Computed values

compound, symmetry, case, functional, remark, result
amorphous SiO2 with surface densities of 2.1 OSi(CH3)3 per nm² and 2.1 OH per nm², -, "one impact of a neutral 50 eV Ar atom, incident along the normal, aimed at a point 0.1 Å from the highest Si atom, on a line that passes 1.55 Å from H 1.8 Å above the top and 1.67 Å from H 1.9 Å above the top, slab at 0 K, depths below the host's highest atom, negative above it", r²SCAN molecular dynamics, "the total energy wasn't well conserved; one trajectory, not a mean; a learned potential made the glass", gain in potential energy (at 0.8 fs) 0.00 eV; gain in potential energy (at 5 fs) 0.14 eV; gain in potential energy (at 9.2 fs) 1.00 eV; gain in potential energy (at 13.4 fs) 3.66 eV; gain in potential energy (at 17.8 fs) 9.67 eV; gain in potential energy (at 23.5 fs) 26.32 eV
perovskite SrTiO3 with 4 Ba for Sr and 4 Zr for Ti in 8 formula units, -, "one quasi-random cell, stress-free", r²SCAN+rVV10, not checked against measurements, energy relative to 0.5 perovskite SrTiO3 + 0.5 perovskite BaZrO3 173.5 meV per formula unit
bare TiN(100), -, "Si atom (in Cl3Si; bonded to 3 Cl, and to Ti of the surface) of the adsorbed product of the step SiCl3* → SiCl2* + Cl* (earlier: Si2Cl6 dissociates at its bond to SiCl3; SiCl3 = trichlorosilyl), coverage 0.86 per nm²", r²SCAN ΔSCF on r²SCAN+rVV10 geometries, "its lab check passed, but had no case like this; the program warned about the relaxation's electronic state; the product may have lower forms", "core-level Si 2p3/2 binding energy (from the Fermi level, calibrated to one measured line) 101.90 eV"
cubic Ni3Si (trinickel silicide), No. 221, "copper diffusion via vacancies, on Ni's site, paired with a vacancy of Ni", r2SCAN, not checked against measurements; an upper bound; activation energies built on it missed their lab check, migration barrier (in all three dimensions) 1.14 eV; top of the highest hop in which the guest moves (above the lowest guest-vacancy pair) 0.83 eV